At the HSE03 level, CaLa2Te3 (P-3m1) (+3.6% shear strain between [0001] and [1-100]) shows a DOS within ~0.2 eV of E_F of 0.350 states/eV per atom, an E_strain of 5.660 meV/atom and a shearing stress of 1.526 GPa.
According to EAM (force field), the Pt-Pd compound Pt3Pd (Pm-3m) has a compression modulus of 284 GPa.
At the r2SCAN+SOC level, the Ta-Mo-Rh compound Ta6MoRh (Cmmm) shows an average volume per atom of 17.0 A^3/atom.
At the DFT (r2SCAN) level, TiNbC2 (R3m) shows a calculated density of 6.248 g/cc, an average nearest-neighbor distance ⟨d_NN⟩ of 2.190 Å, a unit cell dimension a of 3.076 Å, a lattice parameter c of 16.04 Å and an average distance from the Nb site to its 6 nearest neighbors of 2.254 Å.
According to DFT-PBEsol, the Zr-Ti-Au compound ZrTiAu (I4mm) has an E_f of -0.40 eV/atom.
At the PET-MAD-S 1.6 (machine-learned potential) level, BaZnGa2Al (I-4m2) (-2% uniaxial strain along [001]) (remark: without LO-TO splitting) shows a highest-frequency Γ mode without LO–TO splitting of 261 cm^-1.
At the SCAN+rVV10 level, Ba4MgSn (P4/mmm) shows a calculated energy gap of 0.00 eV.
At the evGW0@r2SCAN level, BaAlSiN3 (P21) shows a calculated energy gap of 4.18 eV.